r²SCAN + Boltzmann transport with a constant mean free path run on YRhIn in P-62m, r2SCAN-relaxed structure (remark: this method missed its lab check; so anisotropic that a polycrystal's value can lie far from the mean) finished: apparent charge-carrier density from the modulus of the mean Hall constant at 295 K = 3.50 ×10²² cm⁻³, μ_Hall/ℓ (T = 295 K, MFP ℓ in nm) = 0.964 cm²/(V s)
HSE06 + Boltzmann transport with a constant mean free path run on YIrGe₂ in Immm, r2SCAN-relaxed structure, a < b < c (remark: the same calculation in r2SCAN missed its lab check; so anisotropic that a polycrystal's value can lie far from the mean) finished: apparent charge-carrier density from the modulus of the mean Hall constant at 295 K = 1.70 ×10²² cm⁻³, μ_Hall/ℓ (T = 295 K, MFP ℓ in nm) = 1.40 cm²/(V s)
PBEsol + Boltzmann transport with a constant mean free path run on LiBi in P4/mmm, r2SCAN-relaxed structure (remark: the same calculation in r2SCAN missed its lab check; so anisotropic that a polycrystal's value can lie far from the mean) finished: apparent charge-carrier density from the modulus of the mean Hall constant at 295 K = 8.01 ×10²² cm⁻³, μ_Hall/ℓ (T = 295 K, MFP ℓ in nm) = 0.762 cm²/(V s)
r²SCAN + spin-orbit coupling + Boltzmann transport with a constant mean free path run on HfCuGe₂ in P4/nmm, r2SCAN-relaxed structure (remark: the same calculation in r2SCAN missed its lab check) finished: apparent charge-carrier density from the modulus of the mean Hall constant at 295 K = 1.49 ×10²² cm⁻³, μ_Hall/ℓ (T = 295 K, MFP ℓ in nm) = 2.97 cm²/(V s)
HSE06 + Boltzmann transport with a constant mean free path run on A15 Mo3Os in Pm-3n, r2SCAN structure (remark: the same calculation in r2SCAN missed its lab check; the mean Hall coefficient's sign depends on the scattering that is assumed) finished: apparent charge-carrier density from the modulus of the mean Hall constant at 295 K = 17.2 ×10²² cm⁻³, μ_Hall/ℓ (T = 295 K, MFP ℓ in nm) = 0.418 cm²/(V s)
LAK + Boltzmann transport with a constant mean free path run on Y₃Ni₆Ga₂ in Im-3m, r2SCAN-relaxed structure (remark: the same calculation in r2SCAN missed its lab check) finished: apparent charge-carrier density from the modulus of the mean Hall constant at 295 K = 35.3 ×10²² cm⁻³, μ_Hall/ℓ (T = 295 K, MFP ℓ in nm) = 0.0669 cm²/(V s)
HSE06 + Boltzmann transport with a constant mean free path run on ScAu in Pm-3m, r2SCAN-relaxed structure (remark: the same calculation in r2SCAN missed its lab check; the lattice has imaginary phonons at 295 K in one or more functionals) finished: apparent charge-carrier density from the modulus of the mean Hall constant at 295 K = 11.0 ×10²² cm⁻³, μ_Hall/ℓ (T = 295 K, MFP ℓ in nm) = 0.612 cm²/(V s)
r²SCAN + spin-orbit coupling + Boltzmann transport with a constant mean free path run on RbAg5Se3 in P4/nbm, r2SCAN structure (remark: the same calculation in r2SCAN missed its lab check; its Fermi surface is small, so slight doping could change this greatly; so anisotropic that a polycrystal's value can lie far from the mean) finished: apparent charge-carrier density from the modulus of the mean Hall constant at 295 K = 0.0440 ×10²² cm⁻³, μ_Hall/ℓ (T = 295 K, MFP ℓ in nm) = 2.77 cm²/(V s)
HSE06 + Boltzmann transport with a constant mean free path run on Ni2Zn3Si in Fd-3m, r2SCAN structure (remark: the same calculation in r2SCAN missed its lab check) finished: apparent charge-carrier density from the modulus of the mean Hall constant at 295 K = 3.26 ×10²² cm⁻³, μ_Hall/ℓ (T = 295 K, MFP ℓ in nm) = 1.47 cm²/(V s)
PBEsol + Boltzmann transport with a constant mean free path run on SrAu₃Ge in P4/nmm, r2SCAN-relaxed structure (remark: the same calculation in r2SCAN missed its lab check) finished: apparent charge-carrier density from the modulus of the mean Hall constant at 295 K = 2.12 ×10²² cm⁻³, μ_Hall/ℓ (T = 295 K, MFP ℓ in nm) = 2.12 cm²/(V s)
r²SCAN + Boltzmann transport with a constant mean free path run on mitrofanovite Pt3Te4 in R-3m, r2SCAN structure (remark: this method missed its lab check; without dispersion, so weakly bound layers or chains may lie too far apart; so anisotropic that a polycrystal's value can lie far from the mean) finished: apparent charge-carrier density from the modulus of the mean Hall constant at 295 K = 1.60 ×10²² cm⁻³, μ_Hall/ℓ (T = 295 K, MFP ℓ in nm) = 1.81 cm²/(V s)
HSE06 + Boltzmann transport with a constant mean free path run on NbRh in P2/m, r²SCAN geometry, b < a < c setting (remark: the same calculation in r2SCAN missed its lab check; the lattice has imaginary phonons at 295 K in one or more functionals) finished: apparent charge-carrier density from the modulus of the mean Hall constant at 295 K = 11.8 ×10²² cm⁻³, μ_Hall/ℓ (T = 295 K, MFP ℓ in nm) = 0.659 cm²/(V s)
r²SCAN + Boltzmann transport with a constant mean free path run on Ca₅Ge₃ in I4/mcm, r2SCAN-relaxed structure (remark: this method missed its lab check; the structure isn't fully relaxed; its Fermi surface is small, so slight doping could change this greatly; the bands' parts of the mean Hall coefficient nearly cancel, so unequal scattering could change even its sign) finished: apparent charge-carrier density from the modulus of the mean Hall constant at 295 K = 0.596 ×10²² cm⁻³, μ_Hall/ℓ (T = 295 K, MFP ℓ in nm) = 0.596 cm²/(V s)
r²SCAN + Boltzmann transport with a constant mean free path run on HfOsSi in P-62m, r2SCAN-relaxed structure (remark: this method missed its lab check; so anisotropic that a polycrystal's value can lie far from the mean) finished: apparent charge-carrier density from the modulus of the mean Hall constant at 295 K = 1.07 ×10²² cm⁻³
r²SCAN + Boltzmann transport with a constant mean free path run on HfTe₃ in P2₁/m, r²SCAN geometry, b < a < c setting (remark: this method missed its lab check; without dispersion, so weakly bound layers or chains may lie too far apart; so anisotropic that a polycrystal's value can lie far from the mean; numerically unsure, as it hardly conducts in one direction) finished: apparent charge-carrier density from the modulus of the mean Hall constant at 295 K = 0.401 ×10²² cm⁻³
r²SCAN + Boltzmann transport with a constant mean free path run on L10 NbIr, r2SCAN-relaxed structure (remark: this method missed its lab check; the lattice has imaginary phonons at 295 K in one or more functionals) finished: apparent charge-carrier density from the modulus of the mean Hall constant at 295 K = 8.79 ×10²² cm⁻³, μ_Hall/ℓ (T = 295 K, MFP ℓ in nm) = 1.21 cm²/(V s)